Computed values

Q: What does PW6B95-D3(BJ)//ωB97X-D3(BJ) give for the gas-phase silylation Rh(Me-amd)(CO)2 + SiH4 → Rh(SiH3)(CO)2 + HMe-amd (HMe-amd: N,N'-dimethylacetamidine, Me-amd: N,N'-dimethylacetamidinate) (remark: not checked against measurements)?
A: The ΔH_rxn at 298 K is 66.6 kJ mol⁻¹.

Task: estimate the PBE0-D3(BJ)//ωB97X-D3(BJ) result for the gas-phase reaction WF6 + Si(OH)(OSiH3)3 → W(OH)F5 + SiF(OSiH3)3 (second reactant: a molecular model of a lone silanol; surface modeled: silica) (remark: not checked against measurements).
Answer: ΔH_rxn at 298 K -23.0 kJ mol⁻¹

Q: What does PBE0-D3(BJ)//ωB97X-D3(BJ) give for the gas-phase formation of Ta(C₂H₅)(CH₃O)₄ and Zn(C₂H₅)(CH₃O) from Ta(CH₃O)₅ and Zn(C₂H₅)₂ via ligand exchange (remark: not checked against measurements)?
A: The ΔH_rxn at 298 K is 74.0 kJ mol⁻¹.

Q: What does PW6B95-D3(BJ)//ωB97X-D3(BJ) give for the insertion channel of the gas-phase SiF₂ + ZrF₄ reaction leading to Zr(SiF₃)F₃ (remark: the same calculation in ωB97M-V missed its lab check on transition metals' reaction enthalpies; a species has a lower isomer)?
A: The ΔH_rxn at 298 K is -52.4 kJ mol⁻¹.

Q: What does PBE0-D3(BJ)//ωB97X-D3(BJ) give for the gas-phase protolysis Ni(CH2CHCH2)2 + CH3SH → Ni(CH2CHCH2)(CH3S) + CH3CHCH2 (remark: the same calculation in ωB97M-V missed its lab check on transition metals' reaction enthalpies)?
A: The ΔH_rxn at 298 K is 10.7 kJ mol⁻¹.

Q: What does CCSD(T)//ωB97X-D3(BJ) give for the gas-phase protolysis SiF(NH2)3 + NH3 → Si(NH2)4 + HF?
A: The ΔH_rxn at 298 K is 92.0 kJ mol⁻¹.

Q: What does PBE0-D3(BJ)//ωB97X-D3(BJ) give for the gas-phase insertion MoHCp(CO)3 + SiF2 → Mo(SiHF2)Cp(CO)3 (remark: the same calculation in ωB97M-V missed its lab check on transition metals' reaction enthalpies)?
A: The ΔH_rxn at 298 K is -197.8 kJ mol⁻¹.

Q: What does ωB97M-V//ωB97X-D3(BJ) give for the reaction of WO(OH)₂F₂ with H₂O to form WO(OH)₃F and HF in the gas phase (remark: this method missed its lab check on transition metals' reaction enthalpies)?
A: The ΔH_rxn at 298 K is 28.0 kJ mol⁻¹, the Gibbs free energy of the products relative to the reactants at 100 °C and 1 bar is 33.4 kJ mol⁻¹, the Gibbs free energy of the products relative to the reactants at 200 °C and 1 bar is 34.6 kJ mol⁻¹, the Gibbs free energy of the products relative to the reactants at 300 °C and 1 bar is 35.7 kJ mol⁻¹ and the Gibbs free energy of the products relative to the reactants at 400 °C and 1 bar is 36.6 kJ mol⁻¹.